Calculated properties

With HSE06 on r²SCAN+rVV10 geometries, we obtain for non-polar orthorhombic (Pbcn) HfO2 with N on 3.12% of the anion sites and H on 3.12% of the anion sites (Hf$_{32}$O$_{60}$N$_{2}$H$_{2}$ periodic cell, no epitaxial constraint, relaxed lattice) (remark: not checked against measurements) a calculated VBM–CBM gap (counting any defect levels) of 5.3 eV. With HSE06-D3//r²SCAN+rVV10, we obtain for Ru(EtCp)2 adsorbed on a free monolayer of WS2 (coverage 0.72 per nm², intact) (remark: not checked against measurements) an adsorption energy E$_{ads}$ (negative = exothermic) of -1.04 eV. With DD-PBE0 on HSE06 geometries, we obtain for a complex of W replacing Hf and interstitial H (W$_\text{Hf}$–H$_\text{i}$) in baddeleyite-type HfO$_{2}$ (charge 0, spin 1/2, about C1 symmetry, nucleus: Hf with 7 O at 2.04 to 2.26 Å, 3.34 Å from the atom with the most spin) a N↑ − N↓ in the atom's Voronoi cell of 0.006 electrons. Calculations on thermal ALD of Rh on Rh(211) from Rh(hfac)(CO)2, then O3, then H2 (doses: 10 Pa for 2 s then 100 Pa for 10 s then 100 Pa for 10 s, with 5 s purges, hfac: hexafluoroacetylacetonate) with a mean-field microkinetic model on r²SCAN+rVV10//rev-vdW-DF2 (worse than guessing on published processes) (remark: this model missed its lab check; every site acts as a step edge in the model; the precursor already loosens a ligand as it lands; the model has no sink for the precursor's carbon, so any that stays limits growth; no sign that the precursor is stable; saturation is unsure, as dense layers rebuild the surface; the slab's lower magnetic state isn't used) yield an upper bound of the ALD temperature window, 50–400 °C scan of 400 °C. Calculations on the etch step (*Ge)2(*GeH)Ge(SH) + HBr(g) → (*Ge)2(*GeH)GeBr + H2S(g) (HBr replacing SH) on Ge(100)-(2×1), with one SH and one H on each dimer, and every SH on the same side of the row (at the Ge that starts bonded to S at 2.27, Ge at 2.45, Ge at 2.46 and Ge at 2.51 Å, whose 2.27 Å bond breaks, 1.28 nm² cell) with HSE06-D3(BJ)//r²SCAN+rVV10 with a CCSD(T) cluster correction (remark: r2SCAN+rVV10 missed its lab check on barriers) yield an E$_{a}$ (from the adsorbed state) of 0.79 eV, a transition-state energy relative to the separated reactants of 0.49 eV and an E(TS) − E(adsorbed products) of 1.09 eV. Calculations on polar orthorhombic (Pca21) ZrO2 with In on 6.25% of the cation sites and compensating vacancies on 1.56% of the O sites ((111) film at +2% biaxial strain, one quasi-random Zr30In2O63 cell, uniform polarization reversal through the tetragonal structure) with r²SCAN+rVV10 (remark: this method missed its lab check; probably an upper bound; real films switch at far lower fields) yield an intrinsic E$_{c}$ from the steepest slope of the path (forward) of 6.2 MV/cm and a backward intrinsic coercive field (maximum-slope estimate from the switching path) of 7.2 MV/cm. With rev-vdW-DF2, we obtain for MoOCl$_{3}$ adsorbed on the Si-terminated Mo$_{3}$Si(110) surface precovered with 17.7 Si atoms/nm² (A = 1.35 nm²) (remark: the surface itself rearranges; an adsorbed state may be short-lived; the search may have missed a lower arrangement of the layer) a net atoms-in-molecules (AIM) charge of the adsorbate of -2.40 e, a work function shift upon adsorption of 0.61 eV and an upper end of the adsorbate's harmonic vibrational spectrum of 588 cm^-1. With HSE06 on r²SCAN geometries, we obtain for a Ga atom (neighbours O at 1.88, 1.89, 1.89, 1.92 and 2.24 Å; nearest metal Zn at 2.92 Å; 2.38 Å from the defect) at interstitial H (charge +1; as a hydroxyl; nearest metals Ga at 2.4 Å, Ga at 2.4 Å, Zn at 2.6 Å, Zn at 2.7 Å and In at 2.8 Å) in amorphous indium gallium zinc oxide with an atomic ratio of In:Ga:Zn = 1:2:1 (remark: such values missed their lab check; a learned potential made the glass; the sign means little, as η is near 1) a nuclear quadrupole coupling constant C_Q of ⁷¹Ga of 16.9 MHz and an EFG tensor asymmetry of 0.98. Calculations on a regular Ge-Ge bond with added H near the interface of nitrided GeO2 on Ge(001) (1.1 Å into the Ge from interface 2) with TASK (remark: one site in one model; the passivant doesn't stay bonded at the defect; the defect moves or rebonds away from this site; its depth differs with its charge; the same calculation in HSE06 missed its lab check) yield a thermodynamic transition level ε(+1/-1) relative to the Ge valence band maximum of 0.25 eV. With DD-PBE0 on HSE06 geometries, we obtain for Cr replacing Ti (CrTi) in rutile (TiO$_{2}$) (charge 0, spin 1, about C2 symmetry, nucleus: Ti with 6 O at 1.85 to 2.09 Å, 3.55 Å from the atom with the most spin, mean of 2 alike) (remark: not checked against measurements) a quadrupole coupling constant eQV_zz/h for titanium-47 of -22.0 MHz. Calculations on an O atom (bonded to 1 In and 3 Zn; 3.50 Å from the defect) at an O vacancy holding two H (charge +2; as one H on metal and a hydroxyl; the missing O was bonded to 1 In and 3 Zn; nearest metals In at 1.9 Å, Zn at 2.2 Å, Zn at 2.2 Å, Zn at 2.3 Å and In at 3.3 Å) in amorphous In-Zn oxide (In:Zn = 1:3) with r2SCAN (remark: such values missed their lab check; a learned potential made the glass) yield a C_Q(¹⁷O) of 2.10 MHz and an EFG tensor asymmetry of 0.72. Calculations on an adlayer of cod on Al/Cu-terminated θ-CuAl2(101) (1.41 nm² cell, cod: 1,5-cyclooctadiene) with optB88-vdW//rev-vdW-DF2 (remark: not checked against measurements; at best metastable in rev-vdW-DF2; a forced packing, past saturation) yield an average binding energy per adsorbate at 4.3 per nm², with negative meaning bound of -0.03 eV. With BEEF-vdW on rev-vdW-DF2 geometries, we obtain for an ordered monolayer of the alcohol C12H26O (R-OH → RO* + H*, R = dodecyl, H* on a surface anion) on clean rutile SnO$_{2}$ (110) surface (1-molecule cell, 2.33 molecules/nm²) (remark: not checked against measurements; sensitive to the slab's thickness) a reaction energy per molecule relative to the uncoated surface and gas-phase molecules (negative = favorable) of -2.22 eV. Calculations on Au replacing Al (AuAl) in ordered Ga$_{0.875}$Al$_{0.125}$As in F$\bar{4}$3m (chemically ordered alloy) with HSE06 (remark: a further charge may be stable) yield a most positive stable charge of 0.00 e and a lower end of the stable charge-state range of -2 e. Calculations on Ga on Al's site next to N on O's site in α-Al2O3 in R-3c (charge 0, spin 1/2, about C1 symmetry, nucleus: O with 4 Al at 1.86 to 1.97 Å, 2.83 Å from the atom with the most spin) with HSE06 yield an oxygen-17 hyperfine interaction tensor eigenvalue closest to zero of -0.89 MHz, a ¹⁷O A-tensor eigenvalue of intermediate magnitude of -0.91 MHz, a ¹⁷O principal hyperfine coupling constant (largest in magnitude) of -8.57 MHz and an A$_{iso}$^core(¹⁷O) of 1.80 MHz. With r²SCAN ΔSCF, we obtain for Co on Mg's site in MgO in Fm-3m (charge +1, atom: O with 1 Co at 1.99 Å and 5 Mg at 2.10 to 2.25 Å, 2.0 Å from the defect) (remark: such values missed their lab check; the ground state's spin is unsure) an O 1s core-level binding energy shift from the defect-free crystal of 0.63 eV, an initial-state contribution to the O 1s core-level shift relative to the perfect crystal of 1.08 eV and a screening contribution to the O 1s binding-energy shift with respect to the pristine crystal of -0.45 eV. Calculations on a complex of Ga replacing Al and Li replacing Al (GaAl–LiAl) in 2H-AlN (charge -1, spin 1/2, about Cs symmetry, nucleus: N with 3 Al at 1.82 to 1.85 Å and 1 Li at 1.95 Å, 3.31 Å from the atom with the most spin, mean of 2 alike) with HSE06 (remark: the sign means little, as η is near 1) yield a ¹⁴N nuclear quadrupole coupling constant of -0.57 MHz and an asymmetry parameter of the electric-field-gradient (EFG) tensor of 0.97. With ωB97M-V//r²SCAN+rVV10, we obtain for the reaction O-H* + Cu(hfac)2 → O-Cu(hfac)* + Hhfac (first ligand exchange) on α-cristobalite SiO2(101) with 4.9 single silanols per nm² (1.63 nm² cell) (remark: r2SCAN+rVV10 missed its lab check on barriers; crowded by its periodic images; the saddle may be that of another motion) an E$_{a}$ from the adsorbed state of 0.81 eV, a transition-state energy relative to the separated reactants of -0.56 eV and a reverse reaction barrier measured from an intermediate of 0.10 eV. With HSE06 on r²SCAN geometries, we obtain for an O atom (bonded to 1 In and 2 Ga; 3.06 Å from the defect) at an O vacancy (charge +2; the missing O was bonded to 1 In and 2 Ga; nearest metals Ga at 2.2 Å, In at 2.3 Å, Ga at 2.7 Å, Ga at 2.9 Å and Ga at 3.3 Å) in amorphous indium gallium oxide with an atomic In:Ga ratio of 1:5 (remark: such values missed their lab check; a learned potential made the glass) a C_Q(¹⁷O) of 6.79 MHz. With LAK on r²SCAN geometries, we obtain for a Ga atom (bonded to 5 O; 2.64 Å from the defect) at an O vacancy holding one H (charge +1; as H on metal; the missing O was bonded to 1 In, 2 Ga and 1 Zn; nearest metals Ga at 1.8 Å, In at 2.0 Å, Ga at 2.6 Å, Zn at 3.1 Å and Ga at 3.2 Å) in amorphous indium gallium zinc oxide with an atomic ratio of In:Ga:Zn = 3:2:1 (remark: such values missed their lab check; a learned potential made the glass) a nuclear quadrupole coupling constant C_Q of ⁷¹Ga of 23.5 MHz. With PBEsol ΔSCF on r²SCAN+rVV10 geometries, we obtain for an F atom (in F5W; bonded to W, and to Co of the surface; F-W 2.01 Å, F-surface Co 2.09 Å; one of 2 alike) of the adsorbed product of the step WF6 → WF5* + F* on bare Co(0001) (coverage 1.19 per nm²) (remark: its lab check passed, but had no case like this; the product may have lower forms) a F 1s binding energy (referenced to the Fermi level, calibrated to one measured line) of 683.95 eV. Calculations on an O atom (bonded to 3 In and 1 Ga; to 2 In and 1 Ga without the defect; 3.97 Å from the defect) at an O vacancy (charge +2; the missing O was bonded to 3 In and 1 Ga; nearest metals In at 2.4 Å, Ga at 2.5 Å, In at 2.5 Å, In at 2.6 Å and Ga at 3.3 Å) in amorphous indium gallium oxide with an atomic In:Ga ratio of 2:1 with r2SCAN (remark: not checked against measurements; a learned potential made the glass; includes a lasting rearrangement of the glass; without the cell's charged background, about 0.2 eV higher per unit of positive charge; with the core hole its sign may differ) yield an initial-state O 1s core-level binding energy shift relative to the O average in the defect-free film of 0.07 eV and an initial-state oxygen 1s core-electron binding energy minus that of the same atom without the defect of 0.48 eV. With rev-vdW-DF2//r²SCAN+rVV10, we obtain for the removal of one surface atom as NF3(g) on initially unpassivated cubic TaN(100) with fluorine adsorbed to an areal density of 7.8 atoms/nm² (cell area 0.77 nm²) (remark: not checked against measurements; an upper bound; r2SCAN+rVV10's magnetism here may be an artefact; the starting surface has a lower form) a minimum removal energy over the sites sampled, any ligands coming from the surface of 13.67 eV. With LAK on r²SCAN geometries, we obtain for an O atom (neighbours Zn at 1.86 Å (which has 3 O), Ga at 1.87 Å (4 O), Ga at 1.89 Å (4 O); 3.33 Å from the defect) at an O vacancy (charge +2; the missing O was bonded to 2 In and 1 Ga; nearest metals In at 2.3 Å, In at 2.3 Å, Ga at 3.2 Å, Ga at 3.3 Å and Ga at 3.3 Å) in amorphous indium gallium zinc oxide with an atomic ratio of In:Ga:Zn = 1:1:2 (remark: such values missed their lab check; a learned potential made the glass; includes a lasting rearrangement of the glass) a C_Q(¹⁷O) of 5.11 MHz and an EFG tensor asymmetry of 0.51. Calculations on La replacing In (LaIn) in zinc-blende InAs in F$\bar{4}$3m (neutral charge state) with r2SCAN yield a lanthanum–arsenic distance for the 4 closest arsenic neighbors of 2.89 Å. Calculations on the reaction Si-O + H2 → Si-H + H-O of one molecule with one Si-O bond in BSG dielectric containing four boron atoms per 15 silicon atoms (represented by Si$_{30}$B$_{8}$O$_{72}$) (one representative site, d(Si–O) = 1.63 Å, ∠Si–O–Si = 124°, attacked Si bound to 4 O, leaving O to 2 Si) with transition-state theory on r²SCAN+rVV10 (remark: not checked against measurements; the glass is a bond-switching model; no tunnelling or back reaction) yield a base-10 logarithm of the ZPE-inclusive rate prefactor in s⁻¹ at 900 °C of 8.5. Calculations on the gas-phase abstraction Ru(dmbd)(CO)3 + Br → Ru(CH3C(CH2)C(CH2)CH2)(CO)3 + HBr (dmbd: 2,3-dimethylbutadiene) with ωB97X-D3(BJ) yield a ΔS of reaction at 1 bar and 298 K of 30.5 J/(mol K) and a zero-point energy difference (products minus reactants) of -20.2 kJ mol⁻¹. Calculations on Zn on Ru's site in amorphous Ru70Ta30 (mean over sites) with PBEsol on r²SCAN geometries (remark: the same calculation in r2SCAN missed its lab check; a learned potential made the glass; sites were chosen for an easy hop of the host's atom) yield an excess activation energy of vacancy-mediated hopping over Ru's own (hop barrier difference less vacancy binding) of -0.44 eV. With HSE06 ΔSCF, we obtain for an added Mg atom (bonded to 5 O at 2.10 to 2.22 Å and 1 H at 2.14 Å; 3.7 Å into the bixbyite In2O3 from the interface) at Mg on In's site with added H (charge 0; 3.8 Å into the bixbyite In2O3 from the interface) in a stack of amorphous Al2O3 on bixbyite In2O3(001) (remark: atoms' shifts narrowly missed their lab check; one small model of the interface) a core-level Mg 2p binding energy (from the valence band maximum of bixbyite In2O3, calibrated to one measured line) of 47.16 eV. With r²SCAN with semicore states, we obtain for an In atom (bonded to 5 O at 2.05 to 2.27 Å) in amorphous indium gallium zinc oxide with an atomic ratio of In:Ga:Zn = 10:1:1 (pristine, quenched model 5) (remark: such values missed their lab check, which had only other elements; a learned potential made the glass) a ¹¹⁵In quadrupolar coupling constant C_Q of -184 MHz. Calculations on the reaction Si-O + CH3OH → Si-OCH3 + H-O of one molecule with one Si-O bond in HfSiO$_{4}$ in the amorphous state (one representative site, d(Si–O) = 1.62 Å, ∠Si–O–Si = 133°, attacked Si bound to 4 O, leaving O to 2 Si) with transition-state theory on r²SCAN+rVV10 (remark: not checked against measurements; a learned potential made the glass; the search is unsure in glasses with a metal; no tunnelling or back reaction) yield a log10(k/s⁻¹) at 400 °C, with the molecule already next to the bond of 7.8, a log10 of the rate in s⁻¹, normalized per bond, at the equilibrium gas loading for 1 bar and 400 °C of -10.5, a log10(k/s⁻¹) at 900 °C, with the molecule already next to the bond of 10.0 and a log10 of the rate in s⁻¹, normalized per bond, at the equilibrium gas loading for 1 bar and 900 °C of -4.7. With r2SCAN, we obtain for a complex of a Ge vacancy and interstitial H (V$_\text{Ge}$–H$_\text{i}$) in tetragonal GeO$_{2}$ (charge -3, Cs symmetry, local vibrational mode: the highest of 2, mainly a stretch of O-H) a harmonic frequency of 3371 cm^-1, a harmonic LVM frequency ω after D-for-H substitution at the defect of 2456 cm^-1 and a harmonic vibrational frequency with ¹⁸O substituted for ¹⁶O at an O site 0.99 Å from the defect H atom of 3360 cm^-1.